DFT-PBEsol predicts that Fe2Ni (C2/m) (+0.5% biaxial strain in the (001) plane) has a unit-cell parameter a of 12.99 Å, a b lattice parameter of 2.459 Å, a lattice constant c of 4.325 Å, a density of 8.651 g/cc, a ⟨d<sub>NN</sub>⟩ of 2.459 Å and a minimum distance from Fe to its nearest neighbors of 2.459 Å. GW (G0W0@PBE) gives Al<sub>2</sub>BInN<sub>4</sub> (P3m1) a theoretical smallest valence-to-conduction band gap at the same k-point of 1.985 eV.